DFT results

Calculations on the Mo(110) [Im-3m]/Ga3PO7(11-20) [R3m] contact with r²SCAN+rVV10 with HSE06 band edges (remark: this method failed a lab check: a barrier's change between two metals on one substrate) yield a Schottky barrier to the conduction band of 1.05 eV and a Schottky barrier to the valence band of 4.41 eV.
Calculations on P63/mmc Ti2AlN(10-10) on F-43m BAs(110) with r²SCAN+rVV10 with HSE06 band edges (remark: this method failed a lab check: a barrier's change between two metals on one substrate) yield a Schottky barrier to the conduction band of 1.14 eV and a Schottky barrier to the valence band of 0.611 eV.
With r²SCAN+rVV10 with HSE06 band edges, we obtain for Mg(0001)/single-layer WSi2N4 (remark: this method failed a lab check: a barrier's change between two contacts, against spectra) a Schottky barrier to the conduction band of 0.737 eV and a Schottky barrier to the valence band of 1.96 eV.
Calculations on Ti(0001) on LiF(110) (rock salt structure) with r²SCAN+rVV10 with HSE06 band edges yield a Schottky barrier to the conduction band of 4.49 eV.
With r²SCAN+rVV10 with HSE06 band edges, we obtain for the TiSi(210) [Pnma]/BeSiN2(010) [Pna2_1] contact (remark: this method failed a lab check: a barrier's change between two metals on one substrate) a Schottky barrier to the conduction band of 3.45 eV and a Schottky barrier to the valence band of 3.05 eV.
Calculations on the Ga(111) [Cmce]/C(110) [Fd-3m] contact, lattice match 3 with r²SCAN+rVV10 with HSE06 band edges (remark: this method failed a lab check: a barrier's change between two metals on one substrate) yield a Schottky barrier to the conduction band of 4.31 eV and a Schottky barrier to the valence band of 0.991 eV.
Calculations on the Mg(0001) [P6_3/mmc]/CaF2(111) [Fm-3m] contact with r²SCAN+rVV10 with HSE06 band edges (remark: this method failed a lab check: a barrier's change between two metals on one substrate) yield a Schottky barrier to the conduction band of 2.49 eV and a Schottky barrier to the valence band of 7.00 eV.
Calculations on the LaRh(010) [Cmcm]/NaCl(100) [Fm-3m] contact, lattice match 2 with r²SCAN+rVV10 with HSE06 band edges (remark: this method failed a lab check: a barrier's change between two metals on one substrate) yield a Schottky barrier to the conduction band of 1.05 eV and a Schottky barrier to the valence band of 5.64 eV.
Calculations on Fm-3m Pt(100) on Pa-3 RuSe2(100) with r²SCAN+rVV10 with HSE06 band edges (remark: this method failed a lab check: a barrier's change between two metals on one substrate) yield a Schottky barrier to the conduction band of 0.0196 eV and a Schottky barrier to the valence band of 1.21 eV.
Calculations on the In(101) [I4/mmm]/LiF(100) [Fm-3m] contact with r²SCAN+rVV10 with HSE06 band edges (remark: this method failed a lab check: a barrier's change between two metals on one substrate) yield a Schottky barrier to the conduction band of 5.96 eV and a Schottky barrier to the valence band of 5.89 eV.
With r²SCAN+rVV10 with HSE06 band edges, we obtain for the CoPt(100) [P4/mmm]/ZrO2(100) [P4_2/nmc] contact (remark: this method failed a lab check: a barrier's change between two metals on one substrate) a Schottky barrier to the conduction band of 1.86 eV and a Schottky barrier to the valence band of 3.83 eV.
With r²SCAN+rVV10 with HSE06 band edges, we obtain for the Ru(10-11) [P6_3/mmc]/TlCl(110) [Pm-3m] contact (remark: this method failed a lab check: a barrier's change between two metals on one substrate) a Schottky barrier to the conduction band of 0.501 eV and a Schottky barrier to the valence band of 1.76 eV.